Q: What does r2SCAN+D4 give for Zr2CBr2 (space group P-3m1)?
A: The mass per unit volume is 5.79 g/cc, the energy above the lowest-energy combination of other phases is -98 meV atom⁻¹ and the density of states at the Fermi energy is 0.22 per eV per atom.